Simulation summary

Task: estimate the revPBE result for A15 Zr3Sn (remark: doubtful: it includes the strain energy of another functional's geometry).
Answer: formation energy -0.33 eV/atom

Q: What does PET-OMAD-S (machine-learned potential) give for Sn2Si3Ge5 [Imm2, no. 44] (under biaxial strain of +1% in the (001) plane)?
A: The volume is 24.1 Å³/atom.

Q: What does PBEsol give for manganese bismuth (MnBi) [Cmcm, no. 63]?
A: The mass density is 10.08 g/cm3, the nearest-neighbor distance averaged over all atoms is 2.815 Å, the lattice parameter along the a axis is 4.221 Å, the cell parameter along the b axis is 7.318 Å, the lattice parameter c is 5.629 Å and the average distance from the Bi site to its 8 nearest neighbors is 3.042 Å.
In experiments on MnBi (hexagonal, P63/mmc), the density is 8.8 g/cm³.

Task: estimate the rSCAN result for an atomically thin sheet of BiSbS3.
Answer: calculated band gap 1.08 eV

Q: What does PBE give for MgZn2Te3 [Imm2]?
A: The harmonic mean of the directional hole effective masses is 0.254 m₀.

Task: estimate the revPBE result for WNb3 intermetallic [P4/mmm, no. 123].
Answer: volume 17.8 Å³/atom

Q: What does HSE06@PBE give for Ga5AlN6 [P3m1]?
A: The calculated band gap is 3.47 eV.

Task: estimate the PBE result for TiMoRuCo intermetallic [Pmmm, no. 47].
Answer: volume 14.0 Å³/atom

Q: What does PBE give for Ni2Cu3Al3 intermetallic [P4mm, no. 99] (at 10 GPa)?
A: The density of states within about 0.2 eV of the Fermi energy is 0.376 states/eV per atom.

Q: What does revPBE give for CuInPCl [P-6m2, no. 187]?
A: The density of states within about 0.2 eV of the Fermi energy is 0.563 states/eV per atom and the average band velocity magnitude at EF is 4.402 10⁵ m/s.

Task: estimate the PBE result for Ta2VCrNi2 intermetallic [Amm2, no. 38].
Answer: lattice parameter along the a axis 8.068 Å, cell parameter along the b axis 4.857 Å and lattice parameter c 8.361 Å

Q: What does HSE06@PBE give for a sheet of In4AlGaSe6 (remark: doubtful)?
A: The ionization potential is 6.42 eV.